Computed values

* trigonal lanthanum oxide (La2O3) [P-3m1], A-type structure, in tension along [10-10], other stresses relaxed: r2SCAN length of the most stretched La–O bond at 0% tensile strain 2.726 Å, length of the most stretched La–O bond at 1% tensile strain 2.769 Å, length of the most stretched La–O bond at 2.5% tensile strain 2.836 Å, length of the most stretched La–O bond at 5% tensile strain 2.953 Å, length of the most stretched La–O bond at 7.5% tensile strain 3.071 Å, length of the most stretched La–O bond at 10% tensile strain 3.191 Å